Simulation summary

r²SCAN on r²SCAN+rVV10 geometries predicts that a C atom (in C10H24MoN3; bonded to 3 H and N; one of 2 alike) of reacted Mo(NtBu)2(NMe2)2 (split into C10H24MoN3 (on Mo) and C2H6N (on Mo)) on pristine Mo(110) (coverage 0.65 per nm²) (remark: other products may be lower) has a ground-state partial charge on C from Bader analysis of 0.34 e, a q<sub>Bader</sub>(C) with the core hole (hole charge included) of -0.76 e, a screening electrons gained by the adsorbate with the core hole (Bader count, which overstates charge transfer) of 0.62 and a peak-to-peak variation of the initial-state carbon 1s shift among like atoms of 0.21 eV.
transition-state theory on optB88-vdW//r²SCAN+rVV10 gives bis(ethylcyclopentadienyl)ruthenium adsorbed on a full inhibitor layer of benzotriazole (bound by benzotriazole + OH* → C6H4N3* + H2O; 2.1 per nm²), less one molecule per cell, on amorphous SiO<sub>2</sub> with 4.1 OH per 100 Å² of surface (1.45 nm² cell) (remark: not checked against measurements; a better pose may have been missed; one patch of a glass that a learned potential made; the reference layer relaxed to a lower form; the slab has a lower form; with estimated vibrations) an Arrhenius E<sub>a</sub> for molecular desorption at 250 °C of 1.05 eV, a decadic logarithm of the molecular desorption rate constant in s⁻¹ at 150 °C of 5.8, a decadic logarithm of the molecular desorption rate constant in s⁻¹ at 250 °C of 8.2 and a decadic logarithm of the molecular desorption rate constant in s⁻¹ at 350 °C of 9.8.